Zn2Si in Fm-3m, No. 225 was studied in vdW-DF3-opt1, where its elastic constant C44 equals 27.36 GPa, its Poisson's ratio νH in the Hill approximation equals 0.377, its longitudinal sound speed in the polycrystalline material equals 4.524 km/s, its polycrystalline shear wave velocity equals 2.012 km/s and its θD from the mean sound velocity equals 265.5 K. Within MACE-MPA-0 (machine-learned potential), Rh3Si in P4/mmm, No. 123 is found to have an elastic constant C44 of 104.7 GPa, a Poisson's ratio νH in the Hill approximation of 0.324, a longitudinal sound speed in the polycrystalline material of 5.948 km/s, a polycrystalline shear wave velocity of 3.036 km/s and a θD from the mean sound velocity of 425.5 K.